DFT results

crystal, symmetry, case, theory, calculated band gap [eV], experimental value
CsLaMo2O8, C2/c, -, HSE06, 4.88, -
LaGaTeO6, P-31c, -, G0W0 with spin-orbit coupling, 6.06, -
SrTi(PO4)2, C2/c, -, HSE06, 4.54, "SrTi(PO4)2 (phase not stated): optical gap 3.6 eV (UV absorption edge, UV-Vis absorption)"
Ag8CdZn15Ga8S32, I-4, -, r2SCANh, 2.65, -
beta-SnF2, P2_12_12_1, -, HSE06, 4.23, -
Na3Ca2BiO6, Fddd, -, DD-r2SCANH with spin-orbit coupling, 4.61, -
ZnSc2O4 spinel, -, -, HSE06, 4.91, -
calcite-type GaBO3, -, spin polarization neglected, HSE06, 6.25, -
K2ZrI6, R-3, -, HSE06+D3, 2.62, -
CaV3O8, P2_1/m, -, r2SCANh, 0.63, -
Lu5C2Cl9, P-1, -, HSE06, 2.88, -
In17Sn12, I-43m, -, r2SCAN, 0.00, -
ordered InAs0.5P0.5, P-4m2, -, HSE06, 0.83, -
Sc3Sb2Se, Immm, -, r2SCAN+rVV10, 0.00, -
KCaAs, P4/nmm, -, HSE06, 2.14, -
Ag16CdBe7Ge8S32, I-4, -, r2SCANh, 2.51, -
Li2BaTa2O7, I4/mmm, -, HSE06, 3.70, -
TiVO4, C222_1, -, r2SCAN+U+rVV10, 0.10, -
SrPt(PO4)2, C2/m, -, HSE06, 3.48, -
ZnNiGeO4, P4_122, -, r2SCAN+U, 2.51, -
MgO, Fm-3m, -, HSE06+D3, 6.96, band gap 7.8 eV (direct)
Li6HfZr2N6, P-31m, -, HSE06, 2.81, -
Zn7Be8ReS16, P1, -, HSE06, 1.39, -
MgCd2Te3, I-4m2, -, HSE06, 2.09, -
Zr12TiSn3O32, I-43m, -, HSE06, 5.36, -
MgCr2S4, C2/m, -, HSE06, 2.16, -
Al5As3S3, Pmm2, -, HSE06+D3, 2.15, -
La6MoO12, R-3, -, HSE06, 3.69, -
Ni3ZnB2, C2/m, -, r2SCAN, 0.00, -
Bi8CuIn3Nb4O28, P1, -, HSE06, 1.95, -
Cu16Zn7TiSn8Se24S8, P1, -, r2SCAN, 0.00, -
Rb2PdF5, P4/mmm, -, HSE06, 2.96, -